With DFT (r2SCAN), we obtain for a vacancy of Al in wurtzite AlN [P63mc] (in its lowest form at each charge) (remark: not checked against measurements) a transition level above valence band (-1/-2) of 1.95 eV, a pressure coefficient of the transition level's height above the valence band (-1/-2) of 10 meV/GPa and a pressure coefficient of the transition level's depth below the conduction band (-1/-2) of 32 meV/GPa.